Computed values

* FeNi2Ag intermetallic (space group R-3m): PET-OMat-S (machine-learned potential) K_0 146 GPa
* CdGaAlSe3Te (space group P1), on the lattice of CdInAlSe3Te: DFT (PBEsol) (remark: without LO-TO splitting) highest phonon wavenumber at q = 0 (without LO–TO splitting) 345 cm^-1